* bare Co(0001), surface Co atom (bonded to 9 Co, and to Co of the adsorbate; level with the adsorbate-free surface's top heavy atom; one of 3 alike) beside the adsorbed product of the step Co(C5H5)(CO)* → Co(C5H5)* + CO* (earlier: CoCp(CO)2 dissociates at its bond to CO), coverage 1.19 per nm²: r2SCAN ΔSCF on r2SCAN+rVV10 geometries (remark: its lab check passed, but had no case like this; the product may have lower forms; about the mean of a spin-split line) Co 2p3/2 relative binding energy (substrate line set to zero) 0.16 eV, Co 2p3/2 BE shift from the substrate line (initial-state part only) 0.09 eV, core-hole screening contribution to the Co 2p3/2 BE shift relative to the substrate signal 0.07 eV